DFT results

Ga2Al4As3Sb3 (space group #6), neutral Al-site vacancy (site 3 of 4), 24-atom cell, from the pure elements by DFT-LDA (remark: doubtful: it includes the strain energy of another functional's geometry) -> defect formation energy 2.14 eV
TaPtSSe3 (space group #156), neutral Se antisite on the S site, 24-atom cell, from the pure elements by OFR2 (remark: doubtful: it includes the strain energy of another functional's geometry) -> defect formation energy 0.35 eV
Si6C5Ge (space group C222), neutral C interstitial, 72-atom cell, from the pure elements by PET-MAD-S 1.6 (machine-learned potential) -> defect formation energy 4.48 eV
ZrNi4P2 (space group #136), neutral Zr-site vacancy, 28-atom cell, from the pure elements by DFT (PBEsol) -> defect formation energy 3.89 eV
Cr2Co (space group #139), neutral Cr antisite on the Co site, 27-atom cell, Co-rich by rSCAN (remark: doubtful: it includes the strain energy of another functional's geometry) -> defect formation energy 0.54 eV
ordered Mg0.2Hg0.2Zn0.6Te (space group #8), neutral Mg antisite on the Zn site (site 3 of 3), 30-atom cell, from the pure elements by DFT (r2SCAN) -> defect formation energy -0.96 eV
ScPd14Ag (space group #123), neutral O interstitial, 32-atom cell, from the pure elements by hybrid DFT (HSE06) (remark: doubtful: it includes the strain energy of another functional's geometry) -> defect formation energy 0.13 eV
TaCo4Cu (space group #216), neutral Cu antisite on the Co site, 24-atom cell, from the pure elements by PET-OMat-S (machine-learned potential) -> defect formation energy 0.35 eV
Tl6SBr4 (space group #128), neutral Br-site vacancy, 44-atom cell, from the pure elements by vdW-DF3-opt2 (remark: doubtful: it includes the strain energy of another functional's geometry) -> defect formation energy 3.26 eV
Ti3GaN2 (space group #194), neutral Ga-site vacancy, 48-atom cell, from the pure elements by DFT (r2SCAN) -> defect formation energy 2.94 eV
elpasolite K2LiAlH6, neutral K-site vacancy, 40-atom cell, from the pure elements by vdW-DF2 -> defect formation energy 3.47 eV
KIO3 (space group #146), neutral O-site vacancy (site 3 of 4), 40-atom cell, from the pure elements by r2SCAN+rVV10 (remark: doubtful: it includes the strain energy of another functional's geometry) -> defect formation energy 1.91 eV